Simulation summary

gaseous OsMe2, name: dimethylosmium
functional: ωB97M-V//ωB97X-D3(BJ)
osmium 5d content of the orbital containing the added electron in the relaxed negative ion: 99 %
r_rms of the extra electron's orbital in the relaxed anion: 1.2 Å

gaseous OsI4, name: osmium tetraiodide
functional: ωB97M-V//ωB97X-D3(BJ)
osmium 5d content of the orbital containing the added electron in the relaxed negative ion: 80 %
iodine 5p content of the orbital containing the added electron in the relaxed negative ion: 10 %
osmium 6s content of the orbital containing the added electron in the relaxed negative ion: 10 %
r_rms of the extra electron's orbital in the relaxed anion: 1.5 Å

gaseous OsI3, name: osmium triiodide
functional: ωB97M-V//ωB97X-D3(BJ)
osmium 5d content of the orbital containing the added electron in the relaxed negative ion: 86 %
osmium 6s content of the orbital containing the added electron in the relaxed negative ion: 14 %
r_rms of the extra electron's orbital in the relaxed anion: 1.3 Å